DFT results

Task: estimate the HSE06 result for a pair made of a Sr substitutional on Hf and a Ta substitutional on Hf (Sr(Hf)–Ta(Hf)) in m-HfO2 (charge -2, spin 1/2, about C1 symmetry, nucleus: Hf with 7 O at 2.05 to 2.23 Å, 3.4 Å from the atom with the most spin) (remark: hardly checked against measurements for such a metal; the isotropic part lacks core polarization).
Answer: ¹⁷⁷Hf principal hyperfine coupling constant (smallest in magnitude) 18.3 MHz, ¹⁷⁷Hf HFC principal value A_ii (second largest in magnitude) 19.0 MHz and largest-magnitude principal value of the ¹⁷⁷Hf hyperfine tensor 19.5 MHz